Simulation summary

methylated amorphous SiO2 with 2.8 Si-CH3/nm² and 1.4 OH/nm² (model of SiOCH), reaction O-H* + SiHCl3 → O-SiHCl2* + HCl, cell footprint 1.45 nm², gas pressure set to 10 Pa
functional: transition-state theory on rev-vdW-DF2//r2SCAN+rVV10
remark: this method missed its lab check on sticking probabilities; a higher saddle may lie on the way; one patch of a glass that a learned potential made; the slab may have a lower form
log10 of the net rate per site in s⁻¹, ignoring competing reactions (150 °C): -6.5
log10 of the net rate per site in s⁻¹, ignoring competing reactions (250 °C): -5.4
log10 of the net rate per site in s⁻¹, ignoring competing reactions (350 °C): -4.6
log10 of the net rate per site in s⁻¹, ignoring competing reactions (450 °C): -4.0